Calculated properties

r2SCAN with HSE06's shift run on melt-quenched amorphous SiN:H (41 at.% Si, 30 at.% N and 29 at.% H, density 2.366 g/cm³) (remark: a learned potential made the glass; this method failed a lab check: refractive index) finished: n at 633 nm = 2.343
r2SCAN+rVV10 run on melt-quenched amorphous Zr10.5Ti10.1Sr8.3Si7.2O63.9 (remark: a learned potential made the glass; this method failed its lab check; its conductivities tend to be low) finished: harmonic (Allen-Feldman) thermal conductivity at 600 K = 0.921 W/(m K)
r2SCAN with HSE06's shift run on melt-quenched amorphous Si30.6B6.6Mg4.1O25.8N32.9 (remark: a learned potential made the glass) finished: calculated E_Tauc = 5.106 eV, n at 633 nm = 1.774
r2SCAN with HSE06's shift run on amorphous Hf71Si23La6 oxide (remark: a learned potential made the glass) finished: calculated E_Tauc = 5.689 eV, n at 633 nm = 1.961
r2SCAN+rVV10 run on amorphous Si56B44 oxide (remark: a learned potential made the glass; the cells have voids) finished: electronic dielectric constant ε_el = 2.13, static dielectric constant κ = 3.59
r2SCAN+rVV10 run on melt-quenched amorphous Bi5.3Nb5Te23O66.6 (remark: a learned potential made the glass; this method failed its lab check; its conductivities tend to be low) finished: harmonic (Allen-Feldman) thermal conductivity at 600 K = 0.609 W/(m K)
HSE06 run on melt-quenched amorphous SnO2, Mg_i defect (remark: this method failed its lab check; a learned potential made the glass; only 3 of 6 sites gave a value; often metastable; the carrier often lies away from the defect) finished: σ of ε(+2/+1) − E_VBM over sites = 0.28 eV, σ of ε(+2/0) − E_VBM over sites = 0.15 eV
HSE06 run on melt-quenched amorphous InGaZnO4, As_Ga defect (remark: this method failed its lab check; a learned potential made the glass; often metastable) finished: σ of ε(+2/+1) − E_VBM over sites = 0.30 eV
r2SCAN+rVV10 run on melt-quenched amorphous Ti21.9Zr6.5Ta4.2O67.4 (remark: a learned potential made the glass; this method failed its lab check; its conductivities tend to be low) finished: κ_AF(300 K) = 1.04 W/(m K), coefficient of thermal diffusivity at room temperature = 0.405 mm²/s
r2SCAN+rVV10 run on amorphous Ga27Ge5Se68 (remark: a learned potential made the glass; this method failed its lab check; its conductivities tend to be low) finished: harmonic (Allen-Feldman) thermal conductivity at 600 K = 0.172 W/(m K)
r2SCAN+rVV10 run on amorphous Ge30Te57Se13 (remark: a learned potential made the glass) finished: electronic dielectric constant ε_el = 13.6, static dielectric constant κ = 23.0
r2SCAN+rVV10 run on melt-quenched amorphous Si25.7Al7.7Ca1.8O64.8 (remark: a learned potential made the glass) finished: isochoric specific heat capacity from harmonic phonons at 500 K = 0.971 J g⁻¹ K⁻¹, isochoric specific heat capacity from harmonic phonons at 600 K = 1.03 J g⁻¹ K⁻¹
r2SCAN+rVV10 run on melt-quenched amorphous Al22.4Y19O51.6N7 (remark: a learned potential made the glass) finished: mean Born effective charge of aluminum = 2.63 e, mean Born effective charge of nitrogen = -2.46 e, mean Born effective charge of oxygen = -2.16 e, mean Born effective charge of yttrium = 3.65 e
r2SCAN+rVV10 run on melt-quenched amorphous Si26.4Ca9.5B7.3O23.8N32.9 (remark: a learned potential made the glass) finished: average bond distance = 1.927 Å, formation energy E_f = -1.907 eV/atom
r2SCAN run on melt-quenched amorphous Al29Hf5.7Si3.4O61.8 (remark: a learned potential made the glass) finished: dielectric constant κ (static) = 10.027
r2SCAN+rVV10 run on amorphous Sb50As17Se33 (remark: a learned potential made the glass; this method failed its lab check; its conductivities tend to be low) finished: κ_AF(300 K) = 0.180 W/(m K), coefficient of thermal diffusivity at room temperature = 0.132 mm²/s
r2SCAN run on melt-quenched amorphous Ta2O5, V_O defect, mean over sites (remark: the same calculation in HSE06 failed its lab check; a learned potential made the glass) finished: E(1+/2+) - E_VBM = 3.56 eV, E(0/1+) - E_VBM = 3.43 eV, acceptor ionization energy (1-/0) = 3.89 eV, E(2-/1-) - E_VBM = 3.76 eV, E(0/2+) - E_VBM = 3.50 eV, E(1-/1+) - E_VBM = 3.66 eV
r2SCAN+rVV10 run on amorphous Sn57Ga33Zn10 oxide (remark: a learned potential made the glass; this method failed its lab check; its conductivities tend to be low) finished: κ_AF(300 K) = 0.850 W/(m K), coefficient of thermal diffusivity at room temperature = 0.334 mm²/s
HSE06 run on amorphous SiO2, C on O's site, mean over sites (remark: this method missed its lab check; a learned potential made the glass; HSE06 spreads holes too much in silica; often inside a band) finished: vertical CTL (+1 → +2) vs. VBM = -0.72 eV, +1 → +2 charge transition level below the conduction band bottom, atoms fixed in the relaxed structure of charge state +1 = 8.21 eV, vertical CTL (-1 → -2) vs. VBM = 8.00 eV, -1 → -2 charge transition level below the conduction band bottom, atoms fixed in the relaxed structure of charge state -1 = -0.51 eV
r2SCAN+rVV10 run on melt-quenched amorphous In28.9W4.8Si2.9O63.4 (remark: a learned potential made the glass) finished: isochoric specific heat capacity from harmonic phonons at 100 K = 0.166 J g⁻¹ K⁻¹, isochoric specific heat capacity from harmonic phonons at 150 K = 0.237 J g⁻¹ K⁻¹, isochoric specific heat capacity from harmonic phonons at 200 K = 0.290 J g⁻¹ K⁻¹, isochoric specific heat capacity from harmonic phonons at 250 K = 0.330 J g⁻¹ K⁻¹, isochoric specific heat capacity from harmonic phonons at room temperature = 0.360 J g⁻¹ K⁻¹, isochoric specific heat capacity from harmonic phonons at 400 K = 0.398 J g⁻¹ K⁻¹
r2SCAN+rVV10 run on melt-quenched amorphous SiN:H (49 at.% Si, 11 at.% N and 40 at.% H, density 1.806 g/cm³) (remark: a learned potential made the glass; this method failed its lab check; its conductivities tend to be low) finished: harmonic (Allen-Feldman) thermal conductivity at 600 K = 0.475 W/(m K)
r2SCAN with HSE06's shift run on amorphous Sb57In8Te35 (remark: a learned potential made the glass; this method failed a lab check: Tauc gap, between like materials) finished: calculated E_Tauc = 0.251 eV
r2SCAN+rVV10 run on amorphous Ge31Sb16Se53 (remark: a learned potential made the glass) finished: isochoric specific heat capacity from harmonic phonons at 500 K = 0.293 J g⁻¹ K⁻¹, isochoric specific heat capacity from harmonic phonons at 600 K = 0.294 J g⁻¹ K⁻¹
HSE06 run on melt-quenched amorphous Al2HfO5, Cr_Al defect, mean over sites (remark: this method missed its lab check; a learned potential made the glass; only 1 of 6 sites gave a value) finished: vertical CTL (+2 → +3) vs. VBM = -0.50 eV, +2 → +3 charge transition level below the conduction band bottom, atoms fixed in the relaxed structure of charge state +2 = 6.23 eV
r2SCAN+rVV10 run on amorphous Zr67Ta33 oxide (remark: a learned potential made the glass) finished: mean Born effective charge of oxygen = -2.55 e, mean Born effective charge of tantalum = 6.01 e, mean Born effective charge of zirconium = 5.31 e
a learned potential run on amorphous Al66Ta14Si13Sc7 oxide finished: mass per unit volume = 3.789 g/cm3, number density (ρ_N) = 79.922 atoms/nm³, average cation coordination = 4.639
r2SCAN+rVV10 run on melt-quenched amorphous Hf19.5Sc16.6O63.9 (remark: a learned potential made the glass; this method failed its lab check; its conductivities tend to be low) finished: harmonic (Allen-Feldman) thermal conductivity at 600 K = 1.06 W/(m K)
r2SCAN+rVV10 run on melt-quenched amorphous germanium-tellurium-selenium (15 at.% Ge, 50 at.% Te and 35 at.% Se) (remark: a learned potential made the glass; this method failed its lab check; its conductivities tend to be low) finished: harmonic (Allen-Feldman) thermal conductivity at 100 K = 0.114 W/(m K), harmonic (Allen-Feldman) thermal conductivity at 150 K = 0.118 W/(m K), harmonic (Allen-Feldman) thermal conductivity at 200 K = 0.119 W/(m K), harmonic (Allen-Feldman) thermal conductivity at 250 K = 0.120 W/(m K), harmonic (Allen-Feldman) thermal conductivity at 400 K = 0.121 W/(m K), harmonic (Allen-Feldman) thermal conductivity at 500 K = 0.121 W/(m K)
r2SCAN run on amorphous Co69B23Ga8 (remark: a learned potential made the glass) finished: density (d) = 8.226 g/cm3, average coordination number = 12.06, average bond distance = 2.403 Å, formation energy E_f = 0.002 eV/atom
r2SCAN+rVV10 run on amorphous Si50N35H15 at 2.273 g/cm³ (remark: a learned potential made the glass) finished: pressure in the simulation cell = -3.3 GPa
r2SCAN+rVV10 run on amorphous Si74B14Al12 oxide (remark: a learned potential made the glass) finished: κ_min (Cahill-Pohl, 300 K) = 1.0 W/(m K), Cahill-Pohl minimum thermal conductivity at high temperature = 1.2 W/(m K), compressional wave velocity = 5.79 km s⁻¹, shear wave speed = 3.43 km s⁻¹
r2SCAN+rVV10 run on melt-quenched amorphous arsenic-selenium (17 at.% As and 83 at.% Se) (remark: a learned potential made the glass) finished: mean Born effective charge of arsenic = 1.62 e, mean Born effective charge of selenium = -0.33 e